Calculated properties

As measured, Ga0.8Al0.2As (alloy, F-43m) has a band gap of 1.76 eV (film, low temperature, -400 mV bias, photocurrent onset). When a neutral Ga vacancy (V_{Ga}) (site 1 of 4) in ordered Ga0.8Al0.2As in Cm (30-atom host supercell) is calculated with PBE, the computed widest gap near the Fermi level is 0.509 eV and the computed gap between filled and empty levels is 0.000 eV. When In2GaP3 in P3m1 is calculated with optB88-vdW, the computed widest gap near the Fermi level is 0.493 eV and the computed gap between filled and empty levels is 0.493 eV. We ran GFN1-xTB (tight binding) on a neutral B vacancy in B2PN in P-4m2 (32-atom cell) (remark: doubtful) and found that its computed widest gap near the Fermi level is 1.472 eV. We ran PBE0@PBE on a free-standing 2D crystal of ZrS2 and found that its computed widest gap near the Fermi level is 2.756 eV and its computed gap between filled and empty levels is 2.756 eV.